zircon-type HfSiO4(101)/tetragonal CdZnTe2(100) [zincblende (110)] stack by r2SCAN+rVV10 => work of separation W_sep 0.52 J m-2, smallest cross-interface atomic separation 2.38 angstrom, interface dipole potential -0.74 eV
Fm-3m Cu(100) on Pnnm RuAs2(101) by r2SCAN+rVV10 (remark: this method failed a lab check: work of separation) => work of separation W_sep 2.70 J m-2
cubic TaN(100)/hexagonal GdInO3(10-10) stack by r2SCAN+rVV10 (remark: this method failed a lab check: work of separation) => work of separation W_sep 2.69 J m-2
tetragonal Nb5Se4(110)/cubic SrS(100) stack by r2SCAN+rVV10 (remark: this method failed a lab check: work of separation) => work of separation W_sep 0.62 J m-2
orthorhombic Ag2SO4(011)/spinel ZnCr2O4(110) stack by r2SCAN+rVV10 => work of separation W_sep 1.56 J m-2, smallest cross-interface atomic separation 2.03 angstrom, interface dipole potential -0.61 eV
rhombohedral Pt3Te4(0001)/cubic ThN(111) stack by r2SCAN+rVV10 => work of separation W_sep 2.20 J m-2, smallest cross-interface atomic separation 2.98 angstrom, contact potential difference Φ(film) − Φ(substrate) 1.14 eV
tetragonal WB(112)/tetragonal PbTiO3(100) stack by r2SCAN+rVV10 (remark: this method failed a lab check: work of separation) => work of separation W_sep 1.56 J m-2
cubic CdTe(110)/cubic PtP2(110) stack by r2SCAN+rVV10 => work of separation W_sep 0.82 J m-2, smallest cross-interface atomic separation 2.48 angstrom, interface dipole potential -0.57 eV
hexagonal AlN(10-10)/trigonal HfSe2(0001) stack by r2SCAN+rVV10 => work of separation W_sep 0.45 J m-2, smallest cross-interface atomic separation 2.71 angstrom, interface dipole potential 0.08 eV
fcc Au(110)/M-LiTa3O8(110) stack by r2SCAN+rVV10 (remark: this method failed a lab check: work of separation) => work of separation W_sep 0.48 J m-2
cubic TiPtSn(110)/cubic ZnGa2O4(110) stack by r2SCAN+rVV10 => work of separation W_sep 2.22 J m-2, smallest cross-interface atomic separation 1.85 angstrom, interface dipole potential -0.49 eV
Ta(110) on a corundum-type Al2O3(0001) substrate by r2SCAN+rVV10 (remark: this method failed a lab check: a work of adhesion's change between two substrates) => work of separation W_sep 1.73 J m-2, work of adhesion (capped at twice the metal surface energy) 1.73 J m-2, θ_c 113 °
Cu(001) on a LaAlO3(10−14) substrate by r2SCAN+rVV10 (remark: this method failed a lab check: a work of adhesion's change between two substrates) => work of separation W_sep 1.20 J m-2, work of adhesion (capped at twice the metal surface energy) 1.20 J m-2, θ_c 114 °
cubic RuAl(110)/cubic ScAl3(100) stack by r2SCAN+rVV10 => work of separation W_sep 4.01 J m-2, smallest cross-interface atomic separation 2.50 angstrom, contact potential difference Φ(film) − Φ(substrate) 0.37 eV
cubic VN(100)/orthorhombic Sr2Ta2O7(010) stack by r2SCAN+rVV10 (remark: this method failed a lab check: work of separation) => work of separation W_sep 1.06 J m-2
hexagonal Sc5Si3(10-10)/tetragonal AlInP2(100) [zincblende (110)] stack by r2SCAN+rVV10 (remark: this method failed a lab check: work of separation) => work of separation W_sep 2.20 J m-2